{"formula": "amorphous InGaZnO4 of low density (5.24 g/cm³)", "case": "O atom (bonded to 2 In and 1 Zn; 3.01 Å from the defect) at an O vacancy (charge +2; the missing O was bonded to 1 In, 1 Ga and 1 Zn; nearest metals In at 1.8 Å, Zn at 2.1 Å, Ga at 2.5 Å, Zn at 2.8 Å and Zn at 3.1 Å)", "xc": "LAK on r²SCAN geometries", "remark": "such values missed their lab check; a learned potential made the glass; includes a lasting rearrangement of the glass", "¹⁷O quadrupole coupling constant (C_Q) [MHz]": 5.59}
{"formula": "amorphous oxide of In and Ga in the atomic ratio 2:1", "case": "O atom (bonded to 1 In and 2 Ga; to 2 In and 2 Ga without the defect; 3.18 Å from the defect) at interstitial H (charge +1; as a hydroxyl; nearest metals In at 2.5 Å, In at 2.6 Å, Ga at 2.6 Å, In at 2.6 Å and In at 2.7 Å)", "xc": "r2SCAN", "remark": "such values missed their lab check; a learned potential made the glass; the sign means little, as η is near 1", "¹⁷O quadrupole coupling constant (C_Q) [MHz]": -3.28, "electric-field-gradient (EFG) asymmetry η": 0.93}
{"formula": "amorphous 3:1:2 indium-gallium-zinc oxide", "case": "O atom (bonded to 2 In and 1 Ga; 2.81 Å from the defect) at an O vacancy (charge +2; the missing O was bonded to 1 In, 1 Ga and 2 Zn; nearest metals Zn at 2.6 Å, Zn at 2.9 Å, Ga at 3.1 Å, In at 3.1 Å and In at 3.4 Å)", "xc": "HSE06 on r²SCAN geometries", "remark": "such values missed their lab check; a learned potential made the glass; includes a lasting rearrangement of the glass", "¹⁷O quadrupole coupling constant (C_Q) [MHz]": 4.39}
{"formula": "amorphous oxide of In and Ga in the atomic ratio 3:1", "case": "O atom (bonded to 2 In and 1 Ga at 1.78 to 2.18 Å), defect-free quenched configuration #2", "xc": "r²SCAN with semicore states", "remark": "such values missed their lab check; a learned potential made the glass", "¹⁷O quadrupole coupling constant (C_Q) [MHz]": 4.64}
{"formula": "amorphous 2:1:1 indium-gallium-zinc oxide", "case": "O atom (bonded to 1 In, 1 Ga and 1 Zn; 3.36 Å from the defect) at an O vacancy (charge +2; the missing O was bonded to 3 In; nearest metals In at 2.2 Å, In at 2.5 Å, Ga at 2.7 Å, Zn at 2.7 Å and Zn at 2.8 Å)", "xc": "r2SCAN", "remark": "such values missed their lab check; a learned potential made the glass; includes a lasting rearrangement of the glass", "¹⁷O quadrupole coupling constant (C_Q) [MHz]": 5.89, "electric-field-gradient (EFG) asymmetry η": 0.32}
{"formula": "amorphous 4:2:3 indium-gallium-zinc oxide", "case": "O atom (bonded to 2 In and 2 Zn; 3.08 Å from the defect) at an O vacancy (charge +2; the missing O was bonded to 1 In, 1 Ga and 1 Zn; nearest metals Zn at 2.1 Å, Ga at 2.4 Å, In at 2.5 Å, In at 3.0 Å and Zn at 3.0 Å)", "xc": "r2SCAN", "remark": "such values missed their lab check; a learned potential made the glass; the sign means little, as η is near 1", "¹⁷O quadrupole coupling constant (C_Q) [MHz]": -2.92, "electric-field-gradient (EFG) asymmetry η": 0.97}
{"formula": "amorphous In-Ga-Zn oxide (In:Ga:Zn = 5:1:6)", "case": "O atom (bonded to 1 In, 1 Ga and 1 Zn at 1.83 to 2.04 Å), defect-free, quenched sample 1", "xc": "r2SCAN", "remark": "such values missed their lab check; a learned potential made the glass", "¹⁷O quadrupole coupling constant (C_Q) [MHz]": 5.39, "electric-field-gradient (EFG) asymmetry η": 0.27}
{"formula": "amorphous Ga-Zn oxide (Ga:Zn = 1:5)", "case": "O atom (of a hydroxyl; neighbours Zn at 2.02 Å (which has 4 O), Zn at 2.11 Å (5 O), Zn at 2.12 Å (4 O); H at 0.968 Å; 0.97 Å from the defect) at interstitial H (charge +1; as a hydroxyl; nearest metals Zn at 2.3 Å, Zn at 2.4 Å, Zn at 2.5 Å, Zn at 2.7 Å and Zn at 2.7 Å)", "xc": "r2SCAN", "remark": "such values missed their lab check; a learned potential made the glass; includes a lasting rearrangement of the glass", "¹⁷O quadrupole coupling constant (C_Q) [MHz]": -6.28, "electric-field-gradient (EFG) asymmetry η": 0.56}
{"formula": "amorphous oxide of Ga and Zn in the atomic ratio 5:1", "case": "O atom (bonded to 4 Ga at 1.91 to 2.16 Å), defect-free quenched configuration #1", "xc": "r2SCAN", "remark": "such values missed their lab check; a learned potential made the glass", "¹⁷O quadrupole coupling constant (C_Q) [MHz]": -2.69, "electric-field-gradient (EFG) asymmetry η": 0.70}
{"formula": "amorphous 1:2:1 indium-gallium-zinc oxide", "case": "O atom (bonded to 1 Ga and 2 Zn at 1.83 to 2.00 Å), defect-free quenched configuration #4", "xc": "r²SCAN with semicore states", "remark": "such values missed their lab check; a learned potential made the glass", "¹⁷O quadrupole coupling constant (C_Q) [MHz]": 4.04}
{"formula": "amorphous oxide of Ga and Zn in the atomic ratio 1:1", "case": "O atom (bonded to 2 Ga at 1.78 Å), defect-free quenched configuration #1", "xc": "HSE06 on r²SCAN geometries", "remark": "such values missed their lab check; a learned potential made the glass", "¹⁷O quadrupole coupling constant (C_Q) [MHz]": -5.19}
{"formula": "amorphous 1:1:4 indium-gallium-zinc oxide", "case": "O atom (bonded to 1 In and 3 Zn; 3.25 Å from the defect) at an O vacancy holding two H (charge +2; as one H on metal and a hydroxyl; the missing O was bonded to 4 Zn; nearest metals Zn at 2.0 Å, Zn at 2.3 Å, Zn at 2.3 Å, Zn at 2.3 Å and Zn at 3.5 Å)", "xc": "HSE06 on r²SCAN geometries", "remark": "such values missed their lab check; a learned potential made the glass", "¹⁷O quadrupole coupling constant (C_Q) [MHz]": 1.71}
{"formula": "amorphous In-Zn oxide (In:Zn = 2:1)", "case": "O atom (bonded to 3 In and 1 Zn; 2.62 Å from the defect) at interstitial H (charge -1; as H on metal; nearest metals Zn at 1.7 Å, In at 2.0 Å, Zn at 2.7 Å, In at 2.8 Å and In at 3.2 Å)", "xc": "r2SCAN", "remark": "such values missed their lab check; a learned potential made the glass; usually not the lowest form at this charge", "¹⁷O quadrupole coupling constant (C_Q) [MHz]": 0.63, "electric-field-gradient (EFG) asymmetry η": 0.40}
{"formula": "amorphous 2:1:2 indium-gallium-zinc oxide", "case": "O atom (bonded to 2 Ga and 1 Zn at 1.87 to 2.05 Å), defect-free quenched configuration #2", "xc": "r2SCAN", "remark": "such values missed their lab check; a learned potential made the glass", "¹⁷O quadrupole coupling constant (C_Q) [MHz]": 4.40, "electric-field-gradient (EFG) asymmetry η": 0.28}
{"formula": "amorphous 5:1:3 indium-gallium-zinc oxide", "case": "O atom (bonded to 3 In and 1 Zn at 1.98 to 2.46 Å), defect-free quenched configuration #4", "xc": "LAK on r²SCAN geometries", "remark": "such values missed their lab check; a learned potential made the glass; the sign means little, as η is near 1", "¹⁷O quadrupole coupling constant (C_Q) [MHz]": -2.69}
{"formula": "amorphous In-Zn oxide (In:Zn = 1:1)", "case": "O atom (bonded to 4 In; 3.87 Å from the defect) at an O vacancy (charge 0; the missing O was bonded to 3 In; nearest metals In at 1.8 Å, In at 1.9 Å, In at 2.7 Å, Zn at 3.0 Å and Zn at 3.3 Å)", "xc": "HSE06 on r²SCAN geometries", "remark": "such values missed their lab check; a learned potential made the glass", "¹⁷O quadrupole coupling constant (C_Q) [MHz]": 1.22}
{"formula": "amorphous 2:3:1 indium-gallium-zinc oxide", "case": "O atom (bonded to 2 In and 2 Ga; 3.50 Å from the defect) at interstitial H (charge -1; as a hydroxyl; nearest metals Ga at 2.5 Å, Ga at 2.6 Å, Ga at 2.6 Å, In at 2.9 Å and In at 2.9 Å)", "xc": "r2SCAN", "remark": "such values missed their lab check; a learned potential made the glass; it may ionize in a larger cell; metals trap two of the electrons, and in HSE06 such forms are almost never as stable as charge +1", "¹⁷O quadrupole coupling constant (C_Q) [MHz]": -2.66, "electric-field-gradient (EFG) asymmetry η": 0.61}
{"formula": "amorphous 1:3:6 indium-gallium-zinc oxide", "case": "O atom (bonded to 1 Ga and 3 Zn; 3.96 Å from the defect) at an O vacancy (charge 0; the missing O was bonded to 1 In, 1 Ga and 1 Zn; nearest metals Ga at 1.7 Å, In at 1.8 Å, Zn at 2.5 Å, Zn at 3.3 Å and Zn at 3.5 Å)", "xc": "LAK on r²SCAN geometries", "remark": "such values missed their lab check; a learned potential made the glass", "¹⁷O quadrupole coupling constant (C_Q) [MHz]": -1.27}
{"formula": "amorphous 10:1:1 indium-gallium-zinc oxide", "case": "O atom (bonded to 3 In; 3.93 Å from the defect) at interstitial H (charge -1; as H on metal; nearest metals In at 1.9 Å, In at 2.2 Å, In at 2.5 Å, In at 3.4 Å and In at 3.6 Å)", "xc": "HSE06 on r²SCAN geometries", "remark": "such values missed their lab check; a learned potential made the glass; usually not the lowest form at this charge; includes a lasting rearrangement of the glass", "¹⁷O quadrupole coupling constant (C_Q) [MHz]": 4.23}
{"formula": "amorphous oxide of In and Zn in the atomic ratio 5:1", "case": "O atom (bonded to 3 In and 1 Zn; to 3 In without the defect; 3.64 Å from the defect) at interstitial H (charge -1; as a hydroxyl; nearest metals In at 2.4 Å, In at 2.6 Å, In at 2.6 Å, In at 2.9 Å and In at 3.0 Å)", "xc": "HSE06 on r²SCAN geometries", "remark": "such values missed their lab check; a learned potential made the glass; it may ionize in a larger cell; metals trap two of the electrons, and in HSE06 such forms are almost never as stable as charge +1; includes a lasting rearrangement of the glass", "¹⁷O quadrupole coupling constant (C_Q) [MHz]": 3.66}
{"formula": "amorphous In-Ga-Zn oxide (In:Ga:Zn = 1:1:2)", "case": "O atom (bonded to 1 Ga and 2 Zn at 1.80 to 2.03 Å), defect-free, quenched sample 5", "xc": "r²SCAN with semicore states", "remark": "such values missed their lab check; a learned potential made the glass", "¹⁷O quadrupole coupling constant (C_Q) [MHz]": 4.66}
{"formula": "amorphous oxide of In and Ga in the atomic ratio 1:1", "case": "O atom (bonded to 3 Ga; 2.66 Å from the defect) at an O vacancy (charge +2; the missing O was bonded to 2 In and 1 Ga; nearest metals In at 2.2 Å, In at 2.4 Å, Ga at 2.8 Å, Ga at 3.1 Å and Ga at 3.4 Å)", "xc": "r2SCAN", "remark": "such values missed their lab check; a learned potential made the glass; includes a lasting rearrangement of the glass", "¹⁷O quadrupole coupling constant (C_Q) [MHz]": 4.50, "electric-field-gradient (EFG) asymmetry η": 0.31}
{"formula": "amorphous 1:3:2 indium-gallium-zinc oxide", "case": "O atom (bonded to 1 Ga and 2 Zn at 1.80 to 1.94 Å) (the higher in coupling of 2 such), defect-free quenched configuration #4", "xc": "r2SCAN", "remark": "such values missed their lab check; a learned potential made the glass", "¹⁷O quadrupole coupling constant (C_Q) [MHz]": 5.50, "electric-field-gradient (EFG) asymmetry η": 0.42}
{"formula": "amorphous oxide of Ga and Zn in the atomic ratio 1:2", "case": "O atom (bonded to 1 Ga and 3 Zn; 2.96 Å from the defect) at interstitial H (charge -1; as H on metal; nearest metals Zn at 1.7 Å, Zn at 1.7 Å, Zn at 2.8 Å, Ga at 2.8 Å and Zn at 3.1 Å)", "xc": "LAK on r²SCAN geometries", "remark": "such values missed their lab check; a learned potential made the glass; usually not the lowest form at this charge", "¹⁷O quadrupole coupling constant (C_Q) [MHz]": -2.01}
{"formula": "amorphous In₂O₃ (a-In₂O₃)", "case": "O atom (bonded to 4 In; 3.97 Å from the defect) at interstitial H (charge -1; as H on metal; nearest metals In at 1.9 Å, In at 2.0 Å, In at 2.9 Å, In at 3.1 Å and In at 3.1 Å)", "xc": "r2SCAN", "remark": "such values missed their lab check; a learned potential made the glass; usually not the lowest form at this charge", "¹⁷O quadrupole coupling constant (C_Q) [MHz]": -1.64, "electric-field-gradient (EFG) asymmetry η": 0.49}